Calculated properties

Formula	Symmetry	System	Functional	Remark	Result
WC	P-6m2	dissolved Ge, rich limits set by the pure elements or spontaneous vacancies, ignoring other compounds	RPBE on r2SCAN geometries	not checked against measurements	equilibrium activation energy of diffusion as an interstitial, from its most stable site (W-rich) 5.99 eV; equilibrium activation energy of diffusion as an interstitial, from its most stable site (C-rich) 5.58 eV
ZrB2	P6/mmm, No. 191	zinc impurity atoms dissolved, chemical-potential range limited by precipitation of the pure elements or by vacancies forming spontaneously, without other compounds as competing phases	DFT (r2SCAN)	not checked against measurements; may not be converged with the cell's size; this route is in doubt	equilibrium activation energy of diffusion as an interstitial, from its most stable site (Zr-rich) 9.76 eV; equilibrium activation energy of diffusion as an interstitial, from its most stable site (B-rich) 9.49 eV
RhSi	Pnma, No. 62	germanium impurity atoms dissolved, chemical-potential range limited by precipitation of the pure elements or by vacancies forming spontaneously, without other compounds as competing phases	DFT (r2SCAN)	not checked against measurements	equilibrium activation energy of diffusion as an interstitial, from its most stable site (Rh-rich) 4.92 eV; equilibrium activation energy of diffusion as an interstitial, from its most stable site (Si-rich) 3.23 eV